amorphous HfO2 film surface with an areal OH density of 6.7/nm², reaction O-H* + HfCl4 → O-HfCl3* + HCl at a full inhibitor layer of hexafluoroacetylacetone (enol) (bound by Hhfac + OH* → C5HO2F6* + H2O; 2.5 per nm²), less one molecule per cell,, A = 1.19 nm² per cell by optB88-vdW//r2SCAN+rVV10 (remark: not checked against measurements; one patch of a glass that a learned potential made; the reference layer relaxed to a lower form) → transition-state energy (relative to the separated reactants) -0.86 eV, activation barrier (from the adsorbed state) 0.56 eV, shift of the transition-state energy by the inhibitor (inhibited less uninhibited surface, each at its best site) 0.63 eV, reaction energy (from the separated reactants to the adsorbed products) -1.08 eV, reaction energy (from the separated reactants to the separated products) -0.48 eV